The (1 0 0) surface of GaIn2P2Sb in I-4m2, No. 119 (film thickness 8.4 Å) was studied in r2SCAN+rVV10, where its electron affinity equals 3.98 eV.
GeHInSr in P3m1, No. 156 was studied in hybrid DFT (HSE06), where its calculated band gap equals 0.97 eV.
The Al_{V} defect in 1T-Se2V (1 of 9 replaced) was studied in rVV10, where its density of states within about 0.4 eV of the Fermi level equals 0.713 states/eV per atom, its spin polarisation near the Fermi level equals 5.50 %, its net spin moment of the cell equals 0.443 μB and its largest spin moment on one atom equals 0.311 μB.
The (10-10) surface of FeSbZr in P6_3mc, No. 186 (film thickness 11.2 Å) was studied in hybrid DFT (HSE06), where its work function equals 4.15 eV.